formula, symmetry, system, method, computed band-gap energy [eV]
MnPtGe (11-20) surface, P-6m2, t_film = 8.5 Å, r2SCAN, 0.00
SmRu2Si2, I4/mmm, -, PBEsol+U, 0.00
Ti4CuBi2 (101) surface, I4/mcm, t_film = 4.4 Å, PBEsol, 0.00
Ti2CrCN2, Immm, -, HISS, 0.00
Mg4GaSn5, P4/mmm, -, HSE06, 0.00
Li3PTe4, Pmn21, -, DD-r²SCANH, 1.96
NaCa3Bi2H, Immm, -, HISS+SOC, 1.25
WMoIrAg, -, "thin film exposing the (001) face, ~10 Å thick, indexed on the ordered crystal's axes, outermost Mo replaced by Nb", HISS+SOC, 0.00